With r2SCAN+rVV10, we obtain for a (0001) slab of nickel hafnium bromide NiHfBr6 (P-31c) a surface energy γ of 0.11 J m⁻².
Calculations on the (110) surface of AgGe2SbTe4 (Pm) with r2SCAN yield a surface energy γ of 0.27 J m⁻².
Calculations on a (112) slab of intermetallic BaNiZn2 (Cmcm) (no spin) with r2SCAN yield a surface energy γ of 0.74 J m⁻².
With r2SCAN+rVV10, we obtain for a (101) slab of scandium rhodium silicide ScRhSi (Pnma) a surface energy γ of 1.89 J m⁻².
With r2SCAN+rVV10, we obtain for a (031) slab of intermetallic AgBi3 (Imm2) a surface energy γ of 0.47 J m⁻².
Calculations on a (10-1) slab of nickel ruthenium silicide Ni3RuSi4 (Pm) (no spin) with r2SCAN yield a surface energy γ of 1.88 J m⁻².
Calculations on the (021) surface of Nd8Cr7RuO24 (P-1) with r2SCAN+U yield a surface energy γ of 1.59 J m⁻².
Calculations on the (101) surface of Zr4HO (I41md) with r2SCAN yield a surface energy γ of 1.70 J m⁻².
Calculations on a (111) slab of Pb2GeO4 (P4_2/mbc) with r2SCAN+rVV10 yield a surface energy γ of 0.55 J m⁻².
With r2SCAN, we obtain for a (010) slab of Mg2ZnSeS2 (Cmc2_1) a surface energy γ of 0.54 J m⁻².
Calculations on a (210) slab of intermetallic CaPt3 (Pm-3m) with r2SCAN yield a surface energy γ of 1.25 J m⁻².
With r2SCAN, we obtain for a (102) slab of lutetium copper oxide Lu2Cu2O5 (Pna2_1) (remark: may be polar) a surface energy γ of 1.26 J m⁻².
With r2SCAN, we obtain for a (110) slab of V2Te2O9 (Fdd2) a surface energy γ of 0.44 J m⁻².
Calculations on the (001) surface of FeAl3 (P42/mnm) (no spin) with r2SCAN (remark: may be polar) yield a surface energy γ of 2.06 J m⁻².
Calculations on a (111) slab of intermetallic CaZrPd2 (Fm-3m) with r2SCAN yield a surface energy γ of 1.07 J m⁻².
Calculations on a (100) slab of Cs3GeSe3 (C2/c) with r2SCAN+rVV10 yield a surface energy γ of 0.31 J m⁻².
With r2SCAN, we obtain for a (111) slab of barium zinc beryllium oxide Ba8Zn15BeO24 (Fmm2) a surface energy γ of 0.86 J m⁻².
With r2SCAN, we obtain for a (0001) slab of calcium gadolinium oxide CaGdO2 (R-3m) a surface energy γ of 1.15 J m⁻².
With r2SCAN, we obtain for a (0001) slab of intermetallic SrAcAl (P6_3/mmc) a surface energy γ of 0.68 J m⁻².
Calculations on the (011) surface of TiTa4W3 (Pmmm) with PBEsol yield a surface energy γ of 3.14 J m⁻².
With r2SCAN, we obtain for the (0001) surface of WRu7 (P-6m2) a surface energy γ of 2.78 J m⁻².
With r2SCAN+rVV10, we obtain for a (321) slab of intermetallic Th2In (I4/mcm) a surface energy γ of 1.42 J m⁻².
With r2SCAN, we obtain for a (010) slab of lead magnesium zinc oxide PbMg11Zn24O36 (Fmm2) a surface energy γ of 1.03 J m⁻².
With r2SCAN, we obtain for a (041) slab of ordered In0.9375Al0.0625Sb (Cm) a surface energy γ of 0.39 J m⁻².
With r2SCAN+U+rVV10, we obtain for a (112) slab of tetragonal Sr2NiMoO6 a surface energy γ of 1.41 J m⁻².
With r2SCAN, we obtain for a (001) slab of intermetallic Mg4MnPd15 (P4/mmm) a surface energy γ of 1.56 J m⁻².
With r2SCAN+rVV10, we obtain for a (310) slab of A15 V3Ir a surface energy γ of 3.60 J m⁻².
With r2SCAN, we obtain for a (111) slab of intermetallic Hf6Pt7Al16 (Fm-3m) a surface energy γ of 1.69 J m⁻².
Calculations on a (100) slab of potassium palladium bromide K2PdBr4 (P4/mmm) with r2SCAN+rVV10 yield a surface energy γ of 0.24 J m⁻².
With r2SCAN+rVV10, we obtain for the (102) surface of CuPN2 (I-42d) a surface energy γ of 1.93 J m⁻².
With r2SCAN, we obtain for a (001) slab of molybdenum nitride Mo4N3 (C2/m) a surface energy γ of 1.76 J m⁻².
With r2SCAN+rVV10, we obtain for a (111) slab of stannite-type Cu2ZnSnS4 (remark: may be polar) a surface energy γ of 0.70 J m⁻².